Computed values

HfZrSeS5 (Pm) / r2SCAN+D4 / a-axis lattice thermal conductivity at 300 K (r2SCAN, phonon BTE): 8.71 W/mK / BTE-calculated b-direction phonon thermal conductivity κ_ph at 300 K in r2SCAN: 17.17 W/mK / phonon thermal conductivity along the c axis at 300 K from r2SCAN Boltzmann transport calculations: 1.34 W/mK / four-phonon scattering fraction for heat-carrying modes at 300 K from the Boltzmann transport equation with r2SCAN: 7.0 % / thermal-conductivity-weighted median phonon mean free path at 300 K from r2SCAN BTE calculations: 76.2 nm / r2SCAN-BTE orientationally averaged lattice thermal conductivity at 300 K in the isotopically pure limit: 9.17 W/mK
Cu2CdSiSe4 (Pmn21) / r2SCAN meta-GGA / a-axis lattice thermal conductivity at 300 K (r2SCAN, phonon BTE): 3.01 W/mK / BTE-calculated b-direction phonon thermal conductivity κ_ph at 300 K in r2SCAN: 2.31 W/mK / phonon thermal conductivity along the c axis at 300 K from r2SCAN Boltzmann transport calculations: 3.12 W/mK / thermal-conductivity-weighted median phonon mean free path at 300 K from r2SCAN BTE calculations: 127.9 nm / r2SCAN-BTE orientationally averaged lattice thermal conductivity at 300 K in the isotopically pure limit: 2.84 W/mK / four-phonon scattering fraction for heat-carrying modes at 300 K from the Boltzmann transport equation with r2SCAN: 15.1 %
Sr2ZrO4 (P42/ncm) / r2SCAN meta-GGA / a-axis lattice thermal conductivity at 300 K (r2SCAN, phonon BTE): 2.37 W/mK / BTE-calculated b-direction phonon thermal conductivity κ_ph at 300 K in r2SCAN: 2.37 W/mK / phonon thermal conductivity along the c axis at 300 K from r2SCAN Boltzmann transport calculations: 1.34 W/mK / thermal-conductivity-weighted median phonon mean free path at 300 K from r2SCAN BTE calculations: 2.3 nm / r2SCAN-BTE orientationally averaged lattice thermal conductivity at 300 K in the isotopically pure limit: 2.03 W/mK / four-phonon scattering fraction for heat-carrying modes at 300 K from the Boltzmann transport equation with r2SCAN: 14.4 %
Gd4Te7 (P-4m2) / r2SCAN+rVV10 (remark: without scattering by electrons or spins; metallic, and in good metals electrons carry most of the heat; the lattice part leaves out scattering by electrons, so may be too high) / a-axis lattice thermal conductivity at 300 K (r2SCAN, phonon BTE): 3.32 W/mK / BTE-calculated b-direction phonon thermal conductivity κ_ph at 300 K in r2SCAN: 3.32 W/mK / phonon thermal conductivity along the c axis at 300 K from r2SCAN Boltzmann transport calculations: 1.73 W/mK / r2SCAN-BTE orientationally averaged lattice thermal conductivity at 300 K in the isotopically pure limit: 2.84 W/mK / κ_L along the highest-κ direction at 300 K (r2SCAN, BTE): 3.32 W/mK